DFT results

Compound  Symmetry  Method  Remark  Mixing enthalpy with respect to I4 MoOCl4 and I4 MoOI4 [meV atom⁻¹]
Mo2O2I7Cl  P1  PET-MAD-S 1.6 (machine-learned potential)  doubtful: it includes the strain energy of another functional's geometry  3.446
MoOI2Cl2  P1  r2SCAN+rVV10  doubtful: the cell and its end members may not have kept one structure  -0.464